Calculated properties

Compound & Space group & Functional & Remark & Result \\
\hline
CsNaZnO2 & C2/c & PBEsol & - & directionally averaged hole effective mass (harmonic mean) 1.582 mₑ; shear modulus (VRH average) 20.09 GPa; Young's modulus E in the Hill approximation 53.85 GPa; VRH Poisson's ratio 0.340; polycrystalline longitudinal elastic wave velocity v_l 4.014 km s⁻¹ \\
ZnIn3AsS4 & P1 & r2SCAN & - & directionally averaged hole effective mass (harmonic mean) 0.453 mₑ \\
Sn5S3Te2 & C2/m & AK13 & doubtful & directionally averaged hole effective mass (harmonic mean) 0.105 mₑ \\
KRbRuS2Cl4 & I-4m2 & PBEsol & doubtful & directionally averaged hole effective mass (harmonic mean) 0.909 mₑ \\
SnPb2SiO8 & C2/m & r2SCAN & - & directionally averaged hole effective mass (harmonic mean) 2.450 mₑ \\
Ga2SiS & I-42d & HSE06 & doubtful & directionally averaged hole effective mass (harmonic mean) 0.699 mₑ \\
B2NP & P-4m2 & PBEsol & doubtful: the gap is so narrow that the bands may be inverted & directionally averaged hole effective mass (harmonic mean) 0.245 mₑ \\
YClI2 & C2/m & rVV10 & - & directionally averaged hole effective mass (harmonic mean) 0.933 mₑ; shear modulus (VRH average) 4.73 GPa; Young's modulus E in the Hill approximation 12.45 GPa; frequency of the highest optical mode at Γ in the computed cell 247.2 1/cm; VRH Poisson's ratio 0.316 \\